First-principles data

AM05 gives TiGe3N4O2 (P1, No. 1) (remark: doubtful: it includes the strain energy of another functional's geometry) an energy relative to the composition-weighted average of Ti2N2O and Ge2N2O in their Cmc21 forms of 24.90 meV atom⁻¹.
revPBE gives TiGeN2O (Cc, No. 9) (remark: doubtful: it includes the strain energy of another functional's geometry) an energy relative to the composition-weighted average of Ti2N2O and Ge2N2O in their Cmc21 forms of 25.26 meV atom⁻¹.